Simulation summary

1. low-density a-InGaZnO4 model with ρ = 4.75 g·cm⁻³, O atom (bonded to 3 In at 2.04 to 2.13 Å) (the higher in coupling of 2 such), sample 4, generated by quenching, no defect introduced: LAK on r²SCAN geometries (remark: such values missed their lab check; a learned potential made the glass) C_Q(¹⁷O) 4.56 MHz
2. amorphous phase of In-Ga-Zn-O with 1:1:2 cation stoichiometry, O atom (bonded to 1 In and 2 Ga; 3.52 Å from the defect) at an O vacancy holding one H (charge +1; as H on metal; the missing O was bonded to 1 In, 1 Ga and 2 Zn; nearest metals Zn at 1.9 Å, Zn at 1.9 Å, In at 2.3 Å, Ga at 2.9 Å and Ga at 3.6 Å): HSE06 on r²SCAN geometries (remark: such values missed their lab check; a learned potential made the glass) C_Q(¹⁷O) 4.27 MHz
3. amorphous phase of In-Ga-Zn-O with 3:1:2 cation stoichiometry, O atom (bonded to 2 In and 2 Zn; 3.65 Å from the defect) at an O vacancy (charge +2; the missing O was bonded to 3 In and 1 Zn; nearest metals In at 2.4 Å, In at 2.5 Å, In at 2.6 Å, Zn at 2.8 Å and In at 3.5 Å): r²SCAN (remark: such values missed their lab check; a learned potential made the glass) C_Q(¹⁷O) -2.35 MHz, asymmetry η_Q of the quadrupole coupling tensor 0.81
4. amorphous phase of In-Ga-Zn-O with 1:1:4 cation stoichiometry, O atom (bonded to 1 Ga and 3 Zn; 2.93 Å from the defect) at an O vacancy holding one H (charge +1; as H on metal; the missing O was bonded to 1 In and 3 Zn; nearest metals Zn at 1.9 Å, Zn at 1.9 Å, Zn at 1.9 Å, In at 2.4 Å and Zn at 3.4 Å): r²SCAN (remark: such values missed their lab check; a learned potential made the glass) C_Q(¹⁷O) -2.53 MHz, asymmetry η_Q of the quadrupole coupling tensor 0.75
5. amorphous In-Ga-Zn oxide (In:Ga:Zn = 1:3:2), O atom (neighbours Ga at 1.82 Å (which has 4 O), Ga at 1.87 Å (5 O), Zn at 2.01 Å (5 O); 3.31 Å from the defect) at an O vacancy (charge +2; the missing O was bonded to 1 In, 1 Ga and 1 Zn; nearest metals In at 2.4 Å, Zn at 2.4 Å, Ga at 3.2 Å, Ga at 3.3 Å and In at 3.4 Å): LAK on r²SCAN geometries (remark: such values missed their lab check; a learned potential made the glass; includes a lasting rearrangement of the glass) C_Q(¹⁷O) 5.30 MHz, asymmetry η_Q of the quadrupole coupling tensor 0.41
6. amorphous phase of In-Ga-Zn-O with 10:1:1 cation stoichiometry, O atom (bonded to 4 In; 3.02 Å from the defect) (the higher in coupling of 2 such) at an O vacancy (charge +2; the missing O was bonded to 4 In; nearest metals In at 2.1 Å, In at 2.3 Å, In at 2.7 Å, In at 2.9 Å and In at 3.2 Å): HSE06 on r²SCAN geometries (remark: such values missed their lab check; a learned potential made the glass) C_Q(¹⁷O) 3.54 MHz
7. a-GaZnO (Ga:Zn = 2:1), O atom (bonded to 3 Ga at 1.84 to 1.88 Å), sample 2, generated by quenching, no defect introduced: r²SCAN with semicore states (remark: such values missed their lab check; a learned potential made the glass) C_Q(¹⁷O) 5.79 MHz
8. a-InGaO (In:Ga = 2:1), O atom (bonded to 2 In and 1 Ga; 3.21 Å from the defect) at an O vacancy (charge 0; the missing O was bonded to 2 In and 1 Ga; nearest metals In at 1.5 Å, In at 1.8 Å, Ga at 1.9 Å, Ga at 3.5 Å and In at 3.6 Å): r²SCAN (remark: such values missed their lab check; a learned potential made the glass) C_Q(¹⁷O) 5.00 MHz, asymmetry η_Q of the quadrupole coupling tensor 0.41
9. a-InGaO (In:Ga = 3:1), O atom (bonded to 4 In; 3.71 Å from the defect) at an O vacancy (charge +2; the missing O was bonded to 4 In; nearest metals In at 2.4 Å, In at 2.5 Å, In at 2.6 Å, In at 3.1 Å and In at 3.2 Å): HSE06 on r²SCAN geometries (remark: such values missed their lab check; a learned potential made the glass; includes a lasting rearrangement of the glass) C_Q(¹⁷O) -4.14 MHz
10. amorphous In-Ga-Zn oxide (In:Ga:Zn = 5:1:6), O atom (bonded to 3 In and 1 Ga; to 2 In and 1 Ga without the defect; 3.21 Å from the defect) at an O vacancy (charge 0; the missing O was bonded to 1 In, 1 Ga and 1 Zn; nearest metals Zn at 1.5 Å, Ga at 1.7 Å, In at 2.7 Å, Zn at 3.2 Å and Zn at 3.4 Å): LAK on r²SCAN geometries (remark: such values missed their lab check; a learned potential made the glass; it may ionize in a larger cell) C_Q(¹⁷O) -3.52 MHz
11. amorphous phase of In-Ga-Zn-O with 2:2:1 cation stoichiometry, O atom (bonded to 3 In; to 4 In without the defect; 3.84 Å from the defect) at interstitial H (charge +1; as a hydroxyl; nearest metals Ga at 2.4 Å, Zn at 2.5 Å, Ga at 2.5 Å, Ga at 2.8 Å and In at 2.9 Å): HSE06 on r²SCAN geometries (remark: such values missed their lab check; a learned potential made the glass; includes a lasting rearrangement of the glass) C_Q(¹⁷O) 4.62 MHz
12. amorphous Ga2O3, O atom (bonded to 3 Ga; 3.95 Å from the defect) at interstitial H (charge +1; as a hydroxyl; nearest metals Ga at 2.5 Å, Ga at 2.6 Å, Ga at 2.6 Å, Ga at 3.2 Å and Ga at 3.3 Å): r²SCAN (remark: such values missed their lab check; a learned potential made the glass) C_Q(¹⁷O) 4.84 MHz, asymmetry η_Q of the quadrupole coupling tensor 0.50